vdW-DF2 run on Y5AuSe4 in I4/m, La substituting for Y (next to 2 Au and 4 Se), 1 in 20 finished: substitutional energy = -0.16 eV
DFT (PBEsol) run on D019 Ti₃Sn in P6₃/mmc, arsenic-on-tin substitution, 1 in every 6 substituted finished: substitutional energy = -0.48 eV